Calculations on AgVO3 (C2) with DFT (PBE) yield a total magnetic moment per atom of 0.00 μB/atom.
Calculations on RaIrF6 (R-3) with r2SCAN meta-GGA (remark: the magnetic order is undecided) yield a total magnetic moment per atom of 0.12 μB/atom.
With HSE06 hybrid DFT, we obtain for potassium cuprate(III) (Cmcm) a total magnetic moment per atom of 0.00 μB/atom.
With r2SCAN meta-GGA, we obtain for Ge3VO8 (Pmmm) a total magnetic moment per atom of 0.00 μB/atom.
Calculations on TlAgCdSe2 (P21/m) with r²SCAN+rVV10 yield a total magnetic moment per atom of 0.00 μB/atom.
With DFT (PBE), we obtain for CdSc2O4 (Fd-3m) a total magnetic moment per atom of 0.00 μB/atom.
Calculations on ZrCu2BeAl2 (Cmmm) with r2SCAN meta-GGA yield a total magnetic moment per atom of 0.00 μB/atom.
Calculations on beryllium silicon nitride (Cm) with r2SCAN meta-GGA yield a total magnetic moment per atom of 0.00 μB/atom.
With r²SCAN+rVV10, we obtain for SrThBr6 (Pmma) a total magnetic moment per atom of 0.00 μB/atom.
Calculations on alpha-gallium germanium telluride with r²SCAN+rVV10 yield a total magnetic moment per atom of 0.00 μB/atom.
Calculations on B4Se5S (P21/c) with HSE06+D3 yield a total magnetic moment per atom of 0.00 μB/atom.
With r2SCAN meta-GGA, we obtain for Fe3NiAs4 (P21/m) a total magnetic moment per atom of 0.53 μB/atom.
With r²SCAN+rVV10, we obtain for Zr3Te3SeS (R-3m) a total magnetic moment per atom of 0.00 μB/atom.
With r²SCAN+rVV10, we obtain for orthorhombic perovskite cesium calcium iodide a total magnetic moment per atom of 0.00 μB/atom.
With r²SCAN+D4, we obtain for C8H6O4S2 (P-1) a total magnetic moment per atom of 0.00 μB/atom.
With r²SCAN+rVV10, we obtain for AgMn2Se3 (Cmc2_1) a total magnetic moment per atom of 1.50 μB/atom.
Calculations on Na2NiSnO4 (P2/m) with r2SCAN meta-GGA yield a total magnetic moment per atom of 0.00 μB/atom.
With r²SCAN+D4, we obtain for montroydite (mercuric oxide) a total magnetic moment per atom of 0.00 μB/atom.
Calculations on Ti3Pd5 (P4/mmm) with r2SCAN meta-GGA yield a total magnetic moment per atom of 0.00 μB/atom.
Calculations on KAgSe (I4_1/amd) with DFT (PBE) yield a total magnetic moment per atom of 0.00 μB/atom.
With r²SCAN+rVV10, we obtain for Cr2O4(IO3) (P1) a total magnetic moment per atom of 0.00 μB/atom.
With r²SCAN+U, we obtain for chromium vanadate (Pnc2) a total magnetic moment per atom of 0.50 μB/atom.
Calculations on FeGa2O4 (P21/m) with r²SCAN+U yield a total magnetic moment per atom of 0.00 μB/atom.
Calculations on Gd2LuFeO6 (Cmc2_1) with r2SCAN meta-GGA yield a total magnetic moment per atom of 0.90 μB/atom.
Calculations on SrRh2As2 (I4/mmm) with r²SCAN+rVV10 yield a total magnetic moment per atom of 0.00 μB/atom.
With r²SCAN+U, we obtain for Mn2In4O9 (Cm) a total magnetic moment per atom of 0.00 μB/atom.
Calculations on BaAg2PbS3 (R3m) with HSE06 hybrid DFT yield a total magnetic moment per atom of 0.00 μB/atom.
Calculations on Eu2C6HS (R3m) with r2SCAN meta-GGA yield a total magnetic moment per atom of 1.36 μB/atom.
With r2SCAN meta-GGA, we obtain for K2NpF8 (I4/mmm) (remark: the magnetic order is undecided) a total magnetic moment per atom of 0.09 μB/atom.
With DFT (PBE), we obtain for PbPd3O4 (Pm-3n) a total magnetic moment per atom of 0.00 μB/atom.
With r2SCAN meta-GGA, we obtain for TiNi2Be (Fm-3m) a total magnetic moment per atom of 0.00 μB/atom.
With r2SCAN meta-GGA, we obtain for YPtAs (P6_3/mmc) a total magnetic moment per atom of 0.00 μB/atom.